Ga₂F₃ [C2/m]
functional: G0W0+BSE
median energy of the optical transitions: 6.170 eV

SiSe₂ (silicon diselenide) [P3̄m1]
functional: HSE06+BSE
median energy of the optical transitions: 4.968 eV

Ga₂Al₄P₅As [P3m1], under biaxial strain of -4.5% in the (0001) plane
functional: TASK
median energy of the optical transitions: 6.043 eV

RaO (radium oxide) [P6₃/mmc]
functional: DFT (r2SCAN)
median energy of the optical transitions: 7.867 eV

MgCu₂F₈ [I422]
functional: DFT-PBEsol
median energy of the optical transitions: 3.500 eV
hole mass (harmonic mean over directions): 3.951 m_e

chalcopyrite magnesium silicon arsenide, under biaxial strain of -4.5% in the (100) plane
functional: DFT (r2SCAN)
median energy of the optical transitions: 4.633 eV
energy relative to the unstrained cell: 32.08 meV/atom
mean in-plane stress, positive in tension: -5.104 GPa

Y₆WO₁₂ [R3̄], under 12 GPa pressure
functional: DFT-PBEsol
median energy of the optical transitions: 8.715 eV

RuO₄ (ruthenium tetroxide) [C2/c]
functional: r2SCAN+D3(BJ)
median energy of the optical transitions: 4.693 eV

Zn₃Al₂S₅Se [R3], under biaxial strain of +1% in the (0001) plane
functional: DFT (r2SCAN)
median energy of the optical transitions: 6.865 eV
energy relative to the unstrained cell: 1.218 meV/atom
mean in-plane stress, positive in tension: 0.989 GPa

BaGeAs2O8 [C2/m], -1.6% biaxial strain in the (001) plane
functional: DFT-PBEsol
median energy of the optical transitions: 9.589 eV
energy relative to the unstrained cell: 4.465 meV/atom
mean in-plane stress, positive in tension: -2.948 GPa

Sc₂VAsO₈ [Amm2], +2.25% biaxial strain in (001), no Poisson relaxation
functional: DFT-PBEsol
median energy of the optical transitions: 6.802 eV
mean in-plane stress, positive in tension: 4.882 GPa

ordered Ge₀.₅Sn₀.₅S₀.₂₅Te₀.₇₅ [P4mm]
functional: v2-sregTM
median energy of the optical transitions: 1.518 eV